{"compound": "transition state of the gas-phase ligand exchange Mo(CH2CHCH2)Cp(CO)2 + SiH2Cl2 → MoHCp(CO)2 + SiHCl2CH2CHCH2", "system": "on the S = 0 spin surface", "method": "ωB97X-D3(BJ)", "interatomic distance R(Si-C) of the incipient bond [Å]": 2.19, "BO_Mayer(Si–C) of the forming bond": 0.61}
{"compound": "transition state for conversion of SiH(CH3)3 and CH3CH2OH into SiH(CH3)2(OCH2CH3) and CH4 by homogeneous vapor-phase protonolysis", "system": "on the S = 0 spin surface", "method": "ωB97X-D3(BJ)", "breaking Si–C bond length [Å]": 2.25, "Mayer bond order for the Si-C bond being cleaved": 0.64, "breaking H–O bond length [Å]": 1.10, "Mayer bond order for the H-O bond being cleaved": 0.57, "interatomic distance R(Si-O) of the incipient bond [Å]": 1.87, "BO_Mayer(Si–O) of the forming bond": 0.63}